When the (10-10) surface of trigonal Ca2Au6Sb [No. 164] (22.0 Å slab) is calculated with GGA-PBEsol, the surface energy σ is 0.9 J/m^2.
When the (010) surface of orthorhombic MnFe7 [No. 65] (5.9 Å slab) is calculated with SevenNet-l3i5 (machine-learned potential), the surface energy σ is 2.3 J/m^2.
We ran r2SCAN meta-GGA on the (101) surface of tetragonal Sc5PtAu4 [No. 123] (6.6 Å slab) and found that its surface energy σ is 1.5 J/m^2.
When the (001) surface of orthorhombic SrIrIn2Ga2 [No. 51] (14.5 Å slab) is calculated with PET-OMat-S (machine-learned potential), the surface energy σ is 0.6 J/m^2.
We ran DFT-LDA on the (010) surface of orthorhombic Li2TlCl3 [No. 71] (10.2 Å slab) (remark: doubtful: it includes the strain energy of another functional's geometry) and found that its surface energy σ is 0.2 J/m^2.
When the (11-20) surface of Sc4PtCu2Al [R-3m] (11.5 Å film) is calculated with HSE06 hybrid DFT (remark: doubtful: it includes the strain energy of another functional's geometry), the surface energy σ is 1.4 J/m^2.
When the (11-20) surface of HfZrCSb [P-3m1] (6.8 Å film) is calculated with MACE-MPA-0 (machine-learned potential), the surface energy σ is 1.6 J/m^2.
When the (110) surface of Ba4PtAg2 [C2/m] (4.5 Å film) is calculated with HSE12s (remark: doubtful: it includes the strain energy of another functional's geometry), the surface energy σ is 0.5 J/m^2.
We ran BEEF-vdW on the (001) surface of orthorhombic ZrNb2Mo2 [No. 63] (4.7 Å slab) (remark: doubtful: it includes the strain energy of another functional's geometry) and found that its surface energy σ is 2.3 J/m^2.
We ran GGA-PBEsol on the (0001) surface of rhombohedral NbCo3 [No. 166] (8.2 Å slab) and found that its surface energy σ is 2.8 J/m^2.
We ran HISS on the (11-20) surface of rhombohedral Hg3ZnSe2Te2 [No. 160] (8.8 Å slab) (remark: doubtful: it includes the strain energy of another functional's geometry) and found that its surface energy σ is 0.1 J/m^2.
We ran GGA-PBEsol on the (10-11) surface of Fe2CoNi2 [R-3m] (8.5 Å film) (remark: doubtful: the cells may differ in a second way, such as a distortion that only some of them made, so their differences needn't come from the stated change) and found that its surface energy σ is 2.8 J/m^2.
When the (110) surface of tetragonal Pt4AuCu [No. 123] (3.9 Å slab) is calculated with EAM (force field), the surface energy σ is 2.2 J/m^2.
When the (100) surface of tetragonal Ti2Ni [No. 139] (13.4 Å slab) is calculated with HSE06 hybrid DFT (remark: doubtful: it includes the strain energy of another functional's geometry), the surface energy σ is 2.3 J/m^2.
We ran GGA-PBEsol on the (110) surface of tetragonal MgZrAg [No. 129] (11.6 Å slab) and found that its surface energy σ is 1.4 J/m^2.
When the (11-20) surface of Zr3N2 [R3m] (8.0 Å film) is calculated with r2SCAN meta-GGA, the surface energy σ is 2.2 J/m^2.
When the (001) surface of orthorhombic MgSi2O5 [No. 63] (19.2 Å slab) is calculated with MS0 (remark: doubtful: it includes the strain energy of another functional's geometry), the surface energy σ is 0.9 J/m^2.
We ran MACE-MPA-0 (machine-learned potential) on the (010) surface of orthorhombic NbPtGe [No. 62] (5.9 Å slab) and found that its surface energy σ is 1.8 J/m^2.
When the (010) surface of monoclinic BiAlTe3 [No. 11] (12.4 Å slab) is calculated with GGA-PBEsol, the surface energy σ is 0.2 J/m^2.
We ran r2SCAN meta-GGA on the (010) surface of CrRh5 [Cmmm] (16.8 Å film) and found that its surface energy σ is 2.5 J/m^2.
When the (100) surface of monoclinic Pt5Ni4 [No. 12] (8.0 Å slab) is calculated with HSE06 hybrid DFT (remark: doubtful: it includes the strain energy of another functional's geometry), the surface energy σ is 1.7 J/m^2.
We ran r2SCAN meta-GGA on the (100) surface of tetragonal CsCuCoS2 [No. 119] (5.7 Å slab) (remark: doubtful: it includes the strain energy of another functional's geometry) and found that its surface energy σ is 0.5 J/m^2.
When the (010) surface of orthorhombic MnFe4Ni [No. 38] (8.5 Å slab) is calculated with r2SCAN meta-GGA (remark: doubtful), the surface energy σ is 2.3 J/m^2.
When the (100) surface of LaIr2Ge2 [P4/nmm] (4.3 Å film) is calculated with GGA-PBEsol, the surface energy σ is 1.4 J/m^2.
We ran EAM (force field) on the (10-10) surface of hexagonal MoNi3 [No. 194] (4.3 Å slab) and found that its surface energy σ is 1.6 J/m^2.
When the (11-20) surface of trigonal Pb2SnSTe2 [No. 156] (11.0 Å slab) is calculated with GGA-PBEsol, the surface energy σ is 0.4 J/m^2.
We ran DFT-LDA on the (100) surface of tetragonal NbNiSi [No. 129] (3.5 Å slab) (remark: doubtful: it includes the strain energy of another functional's geometry) and found that its surface energy σ is 2.9 J/m^2.
When the (11-20) surface of rhombohedral Hf3RhS6 [No. 148] (12.1 Å slab) is calculated with r2SCAN meta-GGA, the surface energy σ is 0.7 J/m^2.
We ran r²SCAN+SOC on the (100) surface of tetragonal LuAg4 [No. 87] (9.9 Å slab) (remark: doubtful: it includes the strain energy of another functional's geometry) and found that its surface energy σ is 1.4 J/m^2.
When the (11-20) surface of C40 VSi2 (9.8 Å slab) is calculated with DFT-LDA (remark: doubtful: it includes the strain energy of another functional's geometry), the surface energy σ is 2.6 J/m^2.
We ran PET-MAD-S 1.6 (machine-learned potential) on the (101) surface of Y5Sc4Rh4 [I4/m] (7.8 Å film) and found that its surface energy σ is 1.1 J/m^2.
We ran PET-MAD-S 1.6 (machine-learned potential) on the (001) surface of tetragonal Pt8Sn [No. 139] (7.9 Å slab) and found that its surface energy σ is 1.8 J/m^2.